Within one-shot HSE06 on r2SCAN+rVV10 orbitals and geometries, a vacuum-separated HfO2 (010) slab containing 6 cation layers and constructed from the monoclinic structure (space group P21/c) (double-sided HCl adsorption, 1 per side per 26 Å² cell) (remark: not checked against measurements; sensitive to the arrangement of H; the k-mesh can miss a band edge) is found to have an ionisation energy (mean of both faces) of 8.67 eV, an electron affinity (mean of both faces) of 3.19 eV and a computed band gap (counting any surface states) of 5.48 eV.

Within HSE06 on r2SCAN+rVV10 geometries, a free-standing Hf0.5Zr0.5O2 slab (parent phase: tetragonal P42/nmc, orientation: (001), cation layers: 6) (indexed with a = 3.6 Å, b = 3.6 Å, c = 5.2 Å, alternating Hf/Zr layers, coverage of 1 H2O per 26 Å² surface cell on each side) (remark: not checked against measurements; the film left that phase as it relaxed, and what it became depends on the search; sensitive to the arrangement of H; the k-mesh can miss a band edge) is found to have an ionisation energy (face with the higher vacuum level) of 7.86 eV, an ionisation energy (face with the lower vacuum level) of 7.65 eV, an electron affinity (face with the higher vacuum level) of 2.34 eV, an electron affinity (face with the lower vacuum level) of 2.13 eV and a computed band gap (counting any surface states) of 5.52 eV.